Computed values

formula	space group	theory	result	experiment
GdRu₃B₂	P6/mmm	r2SCAN	CIELAB lightness L* 73; CIE a* 9; b* 0.00; CIELAB chroma C* 9	-
Tc₂O₃Cl₄	C2/m	r²SCAN+rVV10	magnetic moment 0.00 μ_B/atom	-
YScMn₂Si₂	P4mm	r2SCAN	normalized volume derivative of the magnetic moment, (V/M)(dM/dV) 0.75; hydrostatic bulk modulus 88.6 GPa	-
C₇H₉N₂O₄P	P1̄	r²SCAN+rVV10	DOS effective mass m_d* of the conduction band 5.4 m_e; conduction-band effective DOS at 300 K 3.2e+20 per cm³; gap to the next-higher conduction band 0.11 eV; hole effective mass 6.2 m_e; m*_DOS,h 6.3 m_e; effective density of states at the valence band edge at 300 K 3.9e+20 per cm³	-
Li₄MgGe₂S₇	Cc	HSE06	computed bandgap energy 3.84 eV	Li4MgGe2S7 (monoclinic): band gap 4.12 eV
Y2Ni2Te	P-6m2	r2SCAN	elastic stiffness C11 123 GPa; elastic stiffness C12 65.4 GPa; elastic stiffness C13 55.8 GPa; elastic stiffness C33 146 GPa; elastic stiffness C44 27.5 GPa	-
ZrPt₅	Cmmm	r2SCAN	volume-normalized absorption cross section of a small nanosphere in water (400–700 nm) 11 μm²/μm³; volume-normalized absorption cross section of a small nanosphere in water (700–1350 nm) 4.9 μm²/μm³	-
K₄ThSe₄	C2/m	r²SCAN+rVV10	d_NN(Th–Se) 2.89 angstrom; d_NN(K–Se) 3.16 angstrom	-
CsPdTc₂O₈	C2/m	r2SCAN	effective mass of electrons along the crystallographic a axis 1.4 m_e; effective mass of electrons along the crystallographic b axis 2.1 m_e; effective electron mass along c* 10 m_e	-
Sc₃Ir	Immm	r2SCAN	real part ε_1 of the complex permittivity for 633 nm light 0.84; imaginary permittivity ε″ at 633 nm 17	-
V₆MoFe	P4/mmm	r2SCAN	magnetic moment 0.00 μ_B/atom	-
Zr2CoRu	P4/mmm	r2SCAN	absorptive part ε_2 of the interband dielectric function averaged from 800 to 2500 nm 18	-
Fe₂(OH)₃Cl	C2/m	r²SCAN+U	mass density 3.20 g/cm3	-
Rb₂PdWS₄	Fddd	r²SCAN+rVV10	enthalpy of formation -1.01 eV per atom	-
Ti₃Ni₂Pt	P2/m	r2SCAN	titanium 3d density of states at the Fermi energy per eV per titanium atom 1.04; nickel 3d density of states at the Fermi energy per eV per nickel atom 0.51; platinum 5d density of states at the Fermi energy per eV per platinum atom 0.17	-
K₂NpF₆	Immm	r2SCAN	effective mass of electrons along the crystallographic a axis 24 m_e	-